First-principles data

formula  space group  system  method  remark  result  experiment
Pd3NiGeSi3  Pm  -  r2SCAN  -  mass density 7.692 g/cm^3; ⟨dNN⟩ 2.400 Å; unit cell dimension a 5.563 Å; cell length b 3.426 Å; c-axis lattice parameter 6.058 Å; β (conventional cell) 90.40 °  -
Hg2Cd4Se3Te3  P3m1  -  PBEsol  -  mass density 6.488 g/cm^3; ⟨dNN⟩ 2.698 Å; unit cell dimension a 4.459 Å; c-axis lattice parameter 21.86 Å; mean distance between the cadmium site and the 4 closest atoms 2.720 Å  -
Al2AsSb  P3m1  -  PBEsol  -  mass density 4.014 g/cm^3; ⟨dNN⟩ 2.522 Å; unit cell dimension a 4.183 Å; c-axis lattice parameter 20.52 Å; mean distance between the aluminum site and the 4 closest atoms 2.565 Å  -
MoAl2B2  Imm2  -  PBEsol  -  mass density 4.602 g/cm^3; ⟨dNN⟩ 2.024 Å; unit cell dimension a 3.182 Å; cell length b 7.080 Å; c-axis lattice parameter 5.495 Å; mean distance between the molybdenum site and the 4 closest atoms 2.301 Å  -
Ti3W3Al2C4  P3m1  -  r2SCAN  -  mass density 8.924 g/cm^3; ⟨dNN⟩ 2.222 Å; unit cell dimension a 3.028 Å; c-axis lattice parameter 18.68 Å; average distance from the W site to the atoms in its nearest-neighbour shell 2.154 Å  -
C15 ZrV2  Fd-3m  +1.2% biaxial strain in the (001) plane  r2SCAN  -  mass density 6.493 g/cm^3; ⟨dNN⟩ 2.719 Å; shortest Zr–neighbor distance in the first coordination shell 2.994 Å; longest Zr bond length in the first coordination shell 3.178 Å; (001) out-of-plane strain -2.099 %  unstrained ZrV2 (Fd-3m): density 6.4 g/cm³
LiBiSe2  P4mm  -  LDA  -  mass density 6.595 g/cm^3; ⟨dNN⟩ 2.666 Å; unit cell dimension a 4.059 Å; c-axis lattice parameter 5.714 Å; mean distance between the bismuth site and the 4 closest atoms 2.830 Å  -
YGe2SbSe5  P3m1  -  rev-vdW-DF2  -  mass density 5.491 g/cm^3; ⟨dNN⟩ 2.792 Å; unit cell dimension a 4.038 Å; c-axis lattice parameter 16.07 Å; mean distance between the yttrium site and the 6 closest atoms 2.860 Å  -
Pb4MoWCr2O12  I4/mmm  -  LDA  not the ground state  mass density 9.894 g/cm^3; ⟨dNN⟩ 2.064 Å; unit cell dimension a 5.526 Å; c-axis lattice parameter 15.44 Å; mean distance between the lead site and the 12 closest atoms 2.758 Å  -
yttrium(III) fluoride  Pm-3m  started as R32  PBEsol  -  mass density 2.983 g/cm^3; ⟨dNN⟩ 2.165 Å; unit cell dimension a 4.331 Å; minimum nearest-neighbour distance for Y 2.165 Å  YF3 (Pnma): density 5.069 g/cm³
Zr4CN3  R-3m  -  PBEsol  -  mass density 7.212 g/cm^3; ⟨dNN⟩ 2.285 Å; unit cell dimension a 3.243 Å; c-axis lattice parameter 31.77 Å; mean distance between the zirconium site and the 6 closest atoms 2.293 Å  -
PbMg2SeTe2  Imm2  -  r2SCAN  -  mass density 4.617 g/cm^3; ⟨dNN⟩ 2.761 Å; unit cell dimension a 4.498 Å; cell length b 4.715 Å; c-axis lattice parameter 20.01 Å; mean distance between the magnesium site and the 4 closest atoms 2.755 Å  -